r2SCAN+rVV10 run on orthorhombic In₂CaSe₄ (Cccm) finished: average net Bader charge per Ca atom = 1.56 e, average net Bader charge per In atom = 1.14 e, average net Bader charge per Se atom = -0.96 e
r2SCAN+rVV10 run on hexagonal MoW₃Te₄Se₄ (P6̄m2) finished: average net Bader charge per W atom = 0.86 e, average net Bader charge per Mo atom = 1.10 e, average net Bader charge per Te atom = -0.33 e, average net Bader charge per Se atom = -0.59 e
r2SCAN+rVV10 run on monoclinic Cs₂GeSe₄ (C2/m) finished: average net Bader charge per Cs atom = 0.81 e, average net Bader charge per Ge atom = 1.02 e, average net Bader charge per Se atom = -0.66 e
r²SCAN run on trigonal RhScSb₂ (P3̄m1) finished: average net Bader charge per Sc atom = 1.55 e, average net Bader charge per Rh atom = -0.71 e, average net Bader charge per Sb atom = -0.42 e
r²SCAN run on orthorhombic RbAgH₂F₄ (I222) finished: average net Bader charge per Rb atom = 0.91 e, average net Bader charge per Ag atom = 0.78 e, average net Bader charge per H atom = 0.73 e, average net Bader charge per F atom = -0.79 e
r2SCAN+U run on triclinic Co₂CuBaF₈ (P1̄) finished: average net Bader charge per Ba atom = 1.75 e, average net Bader charge per Cu atom = 1.43 e, average net Bader charge per Co atom = 1.52 e, average net Bader charge per F atom = -0.78 e
r²SCAN run on hexagonal SnV₄GeN₂ (P6̄m2) finished: average net Bader charge per V atom = 1.25 e, average net Bader charge per Sn atom = -0.66 e, average net Bader charge per Ge atom = -0.82 e, average net Bader charge per N atom = -1.77 e
r²SCAN run on orthorhombic Ir₂RuNi (Pmmm) finished: average net Bader charge per Ni atom = 0.26 e, average net Bader charge per Ru atom = 0.30 e, average net Bader charge per Ir atom = -0.28 e
r2SCAN+rVV10 run on tetragonal AgFr₂Cl₇ (I4/mmm) finished: average net Bader charge per Fr atom = 0.90 e, average net Bader charge per Ag atom = 0.90 e, average net Bader charge per Cl atom = -0.39 e
r2SCAN+rVV10 run on rhombohedral Cu₃K₂FrAs₂ (R3̄m) finished: average net Bader charge per Fr atom = 0.70 e, average net Bader charge per K atom = 0.76 e, average net Bader charge per Cu atom = -0.04 e, average net Bader charge per As atom = -1.04 e
r²SCAN run on trigonal Cu₂MgLaSi₂ (P3̄m1) finished: average net Bader charge per La atom = 1.47 e, average net Bader charge per Mg atom = 1.62 e, average net Bader charge per Cu atom = -0.61 e, average net Bader charge per Si atom = -0.93 e
r²SCAN run on tetragonal BiZn₂Au₂ (I4/mmm) finished: average net Bader charge per Au atom = -0.76 e, average net Bader charge per Zn atom = 0.49 e, average net Bader charge per Bi atom = 0.53 e
r2SCAN+rVV10 run on triclinic C₁₁H₈AgN₃O₃S (P1̄) finished: average net Bader charge per Ag atom = 0.63 e, average net Bader charge per C atom = 0.20 e, average net Bader charge per O atom = -1.33 e, average net Bader charge per N atom = -0.98 e, average net Bader charge per H atom = 0.12 e, average net Bader charge per S atom = 3.16 e
r²SCAN run on monoclinic AgMg₁₁Y (C2/m) finished: average net Bader charge per Y atom = 1.36 e, average net Bader charge per Mg atom = 0.76 e, average net Bader charge per Ag atom = -5.28 e
r2SCAN+U run on monoclinic MnCaSr₂O₆ (Pm) finished: average net Bader charge per Sr atom = 1.62 e, average net Bader charge per Ca atom = 1.54 e, average net Bader charge per Mn atom = 2.01 e, average net Bader charge per O atom = -1.13 e
r²SCAN run on CaLa2Ir (R-3m) finished: average net Bader charge per Ca atom = -0.05 e, average net Bader charge per La atom = 1.01 e, average net Bader charge per Ir atom = -1.98 e
r2SCAN+U+rVV10 run on trigonal MnCaCs₂I₆ (P3̄m1) finished: average net Bader charge per Cs atom = 0.86 e, average net Bader charge per Ca atom = 1.49 e, average net Bader charge per Mn atom = 1.20 e, average net Bader charge per I atom = -0.73 e
r²SCAN run on tetragonal Pd₄CoFe (P4/mmm) finished: average net Bader charge per Fe atom = 0.67 e, average net Bader charge per Co atom = 0.49 e, average net Bader charge per Pd atom = -0.29 e
r²SCAN run on tetragonal Ir₃TiLa₂P₄ (P4̄m2) finished: average net Bader charge per La atom = 1.58 e, average net Bader charge per Ti atom = 1.39 e, average net Bader charge per Ir atom = -0.77 e, average net Bader charge per P atom = -0.56 e
r²SCAN run on monoclinic Bi₂GaAu₂ (C2/m) finished: average net Bader charge per Au atom = -0.68 e, average net Bader charge per Ga atom = 0.60 e, average net Bader charge per Bi atom = 0.38 e
r²SCAN run on orthorhombic AlBiSr₂S₅ (Cmc2₁) finished: average net Bader charge per Sr atom = 1.56 e, average net Bader charge per Bi atom = 1.35 e, average net Bader charge per Al atom = 2.33 e, average net Bader charge per S atom = -1.36 e
r²SCAN run on Mg5InSn4 (P4/mmm) finished: average net Bader charge per Mg atom = 1.47 e, average net Bader charge per In atom = -1.36 e, average net Bader charge per Sn atom = -1.50 e
r2SCAN+U run on tetragonal Ti₂Ba₃O₆ (I4/mmm) finished: average net Bader charge per Ba atom = 1.48 e, average net Bader charge per Ti atom = 1.91 e, average net Bader charge per O atom = -1.38 e
r²SCAN run on orthorhombic Ni₇Ge₄ (Imm2) finished: average net Bader charge per Ni atom = -0.10 e, average net Bader charge per Ge atom = 0.17 e